Computed values

Compound & Space group & Method & Remark & E_form [eV per atom] \\
\hline
tetragonal SrAuZn2Ga & No. 107 & vdW-DF3-opt1 & doubtful: it includes the strain energy of another functional's geometry & -0.46 \\
rhombohedral Mg2In3 & No. 166 & HSE06 hybrid DFT & - & -0.08 \\
monoclinic Sn2W2S3Se5 & No. 6 & rVV10 & - & -0.39 \\
monoclinic ZrNbCN & No. 11 & DFT (PBEsol) & - & -1.22 \\
rhombohedral Nb2WAl3 & No. 166 & SevenNet-l3i5 (machine-learned potential) & - & -0.26 \\
orthorhombic Cu2HgZrSe2Te2 & No. 42 & PET-OMAD-S (machine-learned potential) & - & -0.35 \\
hexagonal Zr3Ga & No. 194 & DFT-LDA & - & -0.37 \\
cubic MgAgNiAl & No. 216 & DFT (PBEsol) & - & -0.25 \\
tetragonal CsKRb2Mg4Bi4 & No. 107 & PET-OMat-S (machine-learned potential) & - & -0.45 \\
tetragonal Ag4Au4Ge & No. 139 & BLYP & doubtful: it includes the strain energy of another functional's geometry & 0.11 \\
orthorhombic ScBiO4 & No. 65 & DFT-LDA & - & -2.13 \\
In2GaNSb2 & P-4m2 & DFT (PBEsol) & - & 0.17 \\
hexagonal ScHf3Zr2 & No. 189 & MS2 & doubtful: it includes the strain energy of another functional's geometry & -0.01 \\
trigonal SrYPt2Zn2 & No. 164 & r2SCAN meta-GGA & - & -0.90 \\
monoclinic Mg3Zn3S2Te4 & No. 8 & HSE06 hybrid DFT & - & -0.92 \\
monoclinic Cs2AcLaSe2S2 & No. 10 & HSE06 hybrid DFT & - & -2.03 \\